Q: What does DFT (PBEsol) give for orthorhombic antipolar ZrO2 (space group No. 61, Pbca) containing yttrium on 3.12% and niobium on 3.12% of its cation sites (zero pressure, one Zr30YNbO64 SQS) (remark: not checked against measurements)?
A: The calculated bandgap energy (counting any defect levels) is 3.2 eV.

Q: What does HSE06 on r2SCAN+rVV10 geometries give for polar orthorhombic (Pca21) Hf0.5Zr0.5O2 with Er on 6.25% of the cation sites and compensating vacancies on 1.56% of the O sites ((111) film at -2% biaxial strain, one quasi-random Hf15Zr15Er2O63 cell) (remark: not checked against measurements; 4f levels left out)?
A: The calculated bandgap energy (counting any defect levels) is 4.9 eV.

Q: What does HSE06 hybrid DFT give for polar orthorhombic (Pca21) Hf0.75Zr0.25O2 with Sr on 3.12% of the cation sites and compensating vacancies on 1.56% of the O sites (stress-free, one quasi-random Hf23Zr8SrO63 cell) (remark: not checked against measurements)?
A: The calculated bandgap energy (counting any defect levels) is 5.2 eV.

Q: What does HSE06 on r2SCAN+rVV10 geometries give for Ca-Ti co-doped wurtzite AlN with 8.33% Ca and 8.33% Ti on the cation sites (σ = 0, Al40Ca4Ti4N48 SQS (one configuration), lowest path found for P reversal of 48 f.u., no constraint on the path)?
A: The calculated bandgap energy (at the transition state) is 3.0 eV.

Task: estimate the HSE06 on r2SCAN+rVV10 geometries result for Pca2₁ HfO2 with 3.12% Ca on cation sites, compensated by vacancies on 1.56% of O sites ((001) film, 0% biaxial strain, Hf31CaO63 SQS cell, homogeneous polarization switching with polar and spacer layers interchanged) (remark: the band's highest image may be no saddle).
Answer: calculated bandgap energy (at the transition state) 5.7 eV

Q: What does r2SCAN meta-GGA give for P21/c ZrO2 with 6.25% of the cations replaced by La and 3.12% by Mo (zero pressure, one Zr29La2MoO64 SQS) (remark: not checked against measurements)?
A: The calculated bandgap energy (counting any defect levels) is 2.5 eV.

Q: What does r2SCAN+rVV10//rev-vdW-DF2 give for scandium chloride [R-3] (remark: has imaginary modes; on a k-mesh that can miss the band edges)?
A: The calculated bandgap energy is 4.1 eV.

Task: estimate the HSE06 on r2SCAN+rVV10 geometries result for Ca-V co-doped wurtzite AlN with 33.3% Ca and 16.7% V on the cation sites (zero pressure, one Al24Ca16V8N48 SQS) (remark: this method missed its lab check).
Answer: calculated bandgap energy (counting any defect levels) 1.6 eV

Q: What does HSE06 on r2SCAN+rVV10 geometries give for antipolar orthorhombic Hf0.5Zr0.5O2 (Pbca) with 3.12 cat.% La, 3.12 cat.% Y and charge-compensating oxygen vacancies (1.56% of O sites) (zero pressure, one Hf15Zr15LaYO63 SQS) (remark: not checked against measurements)?
A: The calculated bandgap energy (counting any defect levels) is 5.3 eV.

Q: What does HSE06 on r2SCAN+rVV10 geometries give for zinc blende AlN with Ga on 16.7% of the cation sites (stress-free, one quasi-random Al40Ga8N48 cell) (remark: this method missed its lab check)?
A: The calculated bandgap energy (counting any defect levels) is 4.5 eV.

Task: estimate the DD-PBE0 on r2SCAN+rVV10 geometries result for perovskite SrTiO3 with 1 In substituting for Ti and 1 H interstitial per 8 formula units (relaxed to zero stress, lowest-energy configuration sampled, SG P1) (remark: not checked against measurements).
Answer: calculated bandgap energy 3.7 eV

Q: What does HSE06 on r2SCAN+rVV10 geometries give for polar orthorhombic (Pca21) HfO2 with Al on 6.25% of the cation sites and compensating vacancies on 1.56% of the O sites ((111) film at 0% biaxial strain, one quasi-random Hf30Al2O63 cell, uniform polarization reversal through the tetragonal structure) (remark: the tetragonal structure is distorted)?
A: The calculated bandgap energy (at the transition state) is 5.4 eV.

Task: estimate the DFT-LDA result for HfO2, tetragonal, S.G. P42/nmc, 6.25% of cation sites occupied by Sn (on a (111) polar-phase template at +2% epitaxial strain, in its own energetically favored orientation, one Hf30Sn2O64 quasirandom configuration) (remark: not checked against measurements; the tetragonal cell is distorted, and is tetragonal only on average).
Answer: calculated bandgap energy (counting any defect levels) 4.2 eV

Q: What does HSE06 on r2SCAN+rVV10 geometries give for the polar Pca2₁ phase of ZrO2 with 12.5 cat.% Ti (σ = 0, Zr28Ti4O64 SQS (one configuration), lowest path found for P reversal of 32 f.u., no constraint on the path)?
A: The calculated bandgap energy (at the transition state) is 5.0 eV.

Task: estimate the HSE06 on r2SCAN+rVV10 geometries result for Mg-Ta co-doped wurtzite AlN with 25% Mg and 12.5% Ta on the cation sites ((0001) film, -2% biaxial strain, Al30Mg12Ta6N48 SQS cell, homogeneous polarization switching via the h-BN-like structure).
Answer: calculated bandgap energy (at the transition state) 1.6 eV

Q: What does r2SCAN+rVV10 give for Bi-doped m-Hf0.5Zr0.5O2 (P21/c), 18.8 cat% Bi, with 4.69% compensating O vacancies (zero pressure, one Hf13Zr13Bi6O61 SQS) (remark: not checked against measurements)?
A: The calculated bandgap energy (counting any defect levels) is 2.8 eV.

Q: What does HSE06 on r2SCAN+rVV10 geometries give for orthorhombic Pca2₁ ZrO2 ((001) thin film, -1% biaxial misfit strain, collective polarization reversal with O²⁻ moving across the cation layers, via space group Pbcm)?
A: The calculated bandgap energy (at the transition state) is 5.5 eV.

Q: What does HSE06 on r2SCAN+rVV10 geometries give for tetragonal (P42/nmc) ZrO2 with Sc on 12.5% of the cation sites and Ta on 12.5% of the cation sites (stress-free, one quasi-random Zr24Sc4Ta4O64 cell) (remark: not checked against measurements)?
A: The calculated bandgap energy (counting any defect levels) is 5.5 eV.

Task: estimate the r2SCAN meta-GGA result for Li-Ti co-doped wurtzite GaN with 4.17% Li and 8.33% Ti on the cation sites (zero pressure, one Ga42Ti4Li2N48 SQS) (remark: the same calculation in HSE06 missed its lab check).
Answer: calculated bandgap energy (counting any defect levels) 2.1 eV

Task: estimate the HSE06 hybrid DFT result for calcium and tantalum co-doped tetragonal-phase ZrO2 (P42/nmc), at 3.12% and 6.25% of cation sites, respectively (zero pressure, one Zr29Ta2CaO64 SQS) (remark: not checked against measurements).
Answer: calculated bandgap energy (counting any defect levels) 5.5 eV

Task: estimate the HSE06 on r2SCAN+rVV10 geometries result for charge-compensated Y/Ce co-doped polar orthorhombic Hf0.5Zr0.5O2 (Pca2_1) with Y on 6.25% and Ce on 3.12% of cation sites and vacancies on 1.56% of O sites (σ = 0, Zr15Hf14Y2CeO63 SQS (one configuration), lowest path found for P reversal of 32 f.u., no constraint on the path).
Answer: calculated bandgap energy (at the transition state) 3.7 eV

Task: estimate the r2SCAN+rVV10 result for antipolar orthorhombic (Pbca) ZrO2 with Gd on 12.5% of the cation sites, Si on 6.25% of the cation sites and compensating vacancies on 3.12% of the O sites (stress-free, one quasi-random Zr26Gd4Si2O62 cell) (remark: not checked against measurements; 4f levels left out).
Answer: calculated bandgap energy (counting any defect levels) 4.1 eV

Q: What does r2SCAN+rVV10 give for antipolar orthorhombic (Pbca) ZrO2 with Si on 12.5% of the cation sites, with the dopants filling adjacent cation planes in turn, normal to the polar phase's c axis (Zr28Si4O64 supercell, zero stress) (remark: not checked against measurements)?
A: The calculated bandgap energy (counting any defect levels) is 4.0 eV.

Q: What does DFT (PBEsol) give for AlN in the NaCl (B1) structure containing 25% zinc and 8.33% tungsten on the metal sites (zero pressure, one Al32Zn12W4N48 SQS) (remark: the same calculation in HSE06 missed its lab check)?
A: The calculated bandgap energy (counting any defect levels) is 0.9 eV.

Q: What does DFT (PBEsol) give for a perovskite-type SrTiO3/CaZrO3 superlattice with (111) interfaces (2 and 2 cation planes in turn, stress-free, space group R3) (remark: not checked against measurements)?
A: The calculated bandgap energy is 3.1 eV.

Task: estimate the HSE06 hybrid DFT result for tetragonal (P42/nmc) ZrO2 with Y on 6.25% of the cation sites and F on 3.12% of the anion sites (stress-free, one quasi-random Zr30Y2O62F2 cell) (remark: not checked against measurements).
Answer: calculated bandgap energy (counting any defect levels) 5.8 eV

Task: estimate the HSE06 on r2SCAN+rVV10 geometries result for Pca2₁ ZrO2 with 9.38% Ca on cation sites, compensated by vacancies on 4.69% of O sites (zero pressure, one Zr29Ca3O61 SQS) (remark: not checked against measurements; the polar phase is strongly distorted).
Answer: calculated bandgap energy (counting any defect levels) 5.0 eV

Q: What does HSE06 on r2SCAN+rVV10 geometries give for rutile-phase TiO2 doped substitutionally with 1 Sc in place of Ti and interstitially with 1 Li per 8 formula units (relaxed to zero stress, lowest-energy configuration sampled, SG P1) (remark: not checked against measurements)?
A: The calculated bandgap energy is 3.7 eV.

Task: estimate the HSE06 on r2SCAN+rVV10 geometries result for wurtzite GaN with Sc on 41.7% of the cation sites ((0001) film at +3% biaxial strain, one quasi-random Ga28Sc20N48 cell, uniform polarization reversal through the layered hexagonal structure).
Answer: calculated bandgap energy (at the transition state) 2.9 eV

Q: What does DFT-LDA give for antipolar Pbca-Hf0.5Zr0.5O2 with 6.25% of the host cations replaced by aluminum and 1.56% of the oxygen sites left vacant to compensate (on a (111) polar-phase template at -2% epitaxial strain, in its own energetically favored orientation, one Hf15Zr15Al2O63 quasirandom configuration) (remark: not checked against measurements)?
A: The calculated bandgap energy (counting any defect levels) is 3.4 eV.

Q: What does HSE06 on r2SCAN+rVV10 geometries give for orthorhombic Pca2₁ Hf0.5Zr0.5O2 ((111) film, -2% biaxial strain, Hf16Zr16O64 SQS cell, homogeneous polarization switching with polar and spacer layers interchanged)?
A: The calculated bandgap energy (at the transition state) is 6.0 eV.

Q: What does HSE06 on r2SCAN+rVV10 geometries give for a superlattice of alternating rutile TiO2 and SnO2 layers in the (101) orientation (P21/c symmetry, alternating blocks of 2 and 1 cation planes, mechanically free) (remark: not checked against measurements; the rutile cell can't hold a distortion that may lower it)?
A: The calculated bandgap energy is 3.9 eV.